Pca2_1 ZrO₂ (011) slab in vacuum (8 cation layers), polarization along c, per 38 Å² cell: 3 H₂O on each side, 1 H⁺ removed from the positive side and added to the negative side / r2SCAN+rVV10 (remark: not checked against measurements; the bare film is only metastable) / H₂O uptake energy per cell with respect to the clean slab (negative values favor uptake) -9.701 eV
unsupported (001) nanosheet comprising 6 cationic layers of t-HfO₂ (P42/nmc), indices referred to a 3.6 × 3.6 × 5.2 Å cell, 1 × (2 N substituting for 3 O) per 25 Å² surface cell on each side / one-shot HSE06 on r2SCAN+rVV10 orbitals and geometries (remark: not checked against measurements; the film left that phase as it relaxed, and what it became depends on the search; the bare film is only metastable) / E_sub per 2 N replacing 3 O (bare film reference, NH₃ source, H₂O by-product, negative if favorable) 4.669 eV
a free-standing (110) film of 6 cation layers cut from tetragonal (P42/nmc) Hf0.5Zr0.5O2, indexed on a 3.6 × 3.6 × 5.2 Å cell, Hf and Zr in alternate planes, with 1 × (3 O replaced by 2 N) on each face per 26 Å² cell / r2SCAN on r2SCAN+rVV10 geometries (remark: not checked against measurements; the bare film is only metastable; it may have no barrier to the lower form; only metastable) / E_sub per 2 N replacing 3 O (bare film reference, NH₃ source, H₂O by-product, negative if favorable) 5.160 eV